r²SCAN gives an O atom (bonded to 4 In; 2.87 Å from the defect) at interstitial H (charge -1; as H on metal; nearest metals Zn at 1.6 Å, Zn at 1.7 Å, Zn at 2.9 Å, In at 2.9 Å and Ga at 3.0 Å) in amorphous In-Ga-Zn oxide (In:Ga:Zn = 5:1:3) (remark: such values missed their lab check; a learned potential made the glass; usually not the lowest form at this charge; the sign means little, as η is near 1) an electric quadrupole coupling constant C_Q of the O-17 nucleus of -1.39 MHz and an asymmetry parameter of the nuclear quadrupole interaction of 0.91.
scalar-relativistic ωB97M-V gives an isolated neutral Ca–Cu atom pair (lowest state found, E(AB) − E(A) − E(B)) (remark: not checked against measurements) a potential energy of interaction with the atoms 0.2 Å apart of 10788.3 eV, a potential energy of interaction with the atoms 0.25 Å apart of 6604.2 eV, a potential energy of interaction with the atoms 0.3 Å apart of 4239.7 eV, a potential energy of interaction with the atoms 0.35 Å apart of 2862.2 eV, a potential energy of interaction with the atoms 0.4 Å apart of 2026.0 eV and a potential energy of interaction with the atoms 0.45 Å apart of 1482.7 eV.
transition-state theory on r²SCAN-D4//PBE0-D3(BJ) gives the gas-phase reaction GaH2(vinyl) → GaH + C2H4 (remark: not checked against measurements) a log10 k∞ (s⁻¹) at 200 °C of -12.7, a log10 k∞ (s⁻¹) at 300 °C of -8.1 and a log10 k∞ (s⁻¹) at 400 °C of -4.9.
r²SCAN predicts that F in an interstitial position in cubic In₂O₃ (lowest formation energy configuration for each q) (remark: the supercell may bias an open shell's anisotropy; not checked against measurements) has a lowest (most negative or least positive) strain derivative of the formation energy among defect orientations, (001) biaxial tension, q = 0 of -115 meV/%, an upper bound over defect orientations of the formation energy change per unit tensile biaxial strain in the (001) plane, defect charge 0 of -48 meV/%, a strain derivative of the defect formation energy for uniaxial stress along [110] (tensile strain positive), charge state 0, minimum over defect orientations of -78 meV/% and a strain sensitivity of the defect formation energy under [110] uniaxial tensile stress, signed maximum over orientations (q = 0) of 0 meV/%.
r²SCAN+rVV10 gives non-polar orthorhombic (Pbcn) HfO2 with In on 6.25% of the cation sites and Nb on 6.25% of the cation sites (stress-free, one quasi-random Hf28In2Nb2O64 cell) (remark: not checked against measurements) a ΔE vs. Pca2_1 of 50.4 meV per formula unit.
transition-state theory on optB88-vdW//r²SCAN+rVV10 gives the reaction RuO4 → RuO3* + O* at a full inhibitor layer of butanethiol (bound by BuSH → C4H9S* + ½ H2; 5.6 per nm²) on bare TiN(100) (1.78 nm² cell, gas at 10 Pa) (remark: not checked against measurements; a surface atom is drawn up, over an unknown barrier; from a constrained structure, not a true saddle; other bonds change too; the inhibitors move aside, over an unknown barrier; the reference layer relaxed to a lower form; the top may be a constrained point on the way into the layer; with estimated vibrations) a log k (base 10, k in s⁻¹) for the surface reaction from the adsorbed state at 250 °C of -2.5.
r²SCAN predicts that Pd₂Al₃ in P-3m1 (D513 structure, in tension along [0001], other stresses relaxed) has a stiffness of the softest long-wavelength acoustic mode at a tensile strain of 15% of 14.8 GPa.
HSE06 on r²SCAN geometries gives an O atom (bonded to 2 In, 1 Ga and 1 Zn at 1.87 to 2.30 Å) in amorphous InGaZnO4 of low density (4.75 g/cm³) (defect-free, quenched sample 2) (remark: such values missed their lab check; a learned potential made the glass) an electric quadrupole coupling constant C_Q of the O-17 nucleus of -2.40 MHz.
scalar-relativistic MP2 gives an isolated neutral N–Cu atom pair (head-on approach along the lowest potential curve found, at the stated c.m. energy) (remark: not checked against measurements) a closest-approach distance at 1000 eV of 0.3703 Å and a closest-approach distance at 3000 eV of 0.2289 Å.
r²SCAN+rVV10 predicts that the etch step (*N)2(*NH)SiF + HF(g) + H2O(g) → (*N)2SiF2···*NH2 + H2O(g) (HF adding across the Si-N back bond (to *NH), with H2O as the proton's relay) on β-Si₃N₄ (0001) slab with 6.0 surface NH₂ and 6.0 surface NH per square nanometer (1.50 nm^2 surface supercell) has a new Si–F bond length in the product of 1.70 Å and a new N–H bond length in the product of 1.05 Å.
LDA predicts that sphalerite-structure Ga₀.₇₅Sc₀.₂₅N:B (12.5 at.% of cations) (fully relaxed, single Ga₃₀Sc₁₂B₆N₄₈ SQS) (remark: the same calculation in HSE06 missed its lab check) has a computed VBM–CBM gap (counting any defect levels) of 1.6 eV.
r²SCAN+rVV10 gives a surface Ir atom (bonded to H and 9 Ir, and to C and B of the adsorbate; 0.1 Å above the adsorbate-free surface's top heavy atom) beside reacted BMe3 (split into C2H6B (on Ir) and CH3 (on Ir)) on bare Ir(111) (coverage 0.98 per nm²) (remark: other products may be lower) a bond length d(Ir-H) of 1.96 Å, a shortest Ir-Ir bond distance of 2.69 Å, an Ir-Ir bond length (max) of 2.75 Å, a distance from surface Ir to the bonded C atom of the adsorbate of 2.40 Å and a distance from surface Ir to the bonded B atom of the adsorbate of 2.53 Å.